trigonal ordered SnS0.5Se1.5 [P-3m1, #164] ((0001) in-plane biaxial strain of +0.5%) was studied in PBE+D3(BJ), where its volume equals 24.9 Å³ per atom. rhombohedral MgZn6O7 [R3m, #160] ((0001) in-plane biaxial strain of +1%) was studied in rigid-ion Morse (force field), where its volume equals 11.9 Å³ per atom.